DFT results

At the r²SCAN+SOC level, CaMgInZn3 in I4/mmm (remark: doubtful: the cell and its end members may not have kept one structure) shows an excess enthalpy over a mechanical mixture of P4/mmm CaMg₂Zn₃ and P4/mmm CaIn₂Zn₃ of -7.457 meV per atom.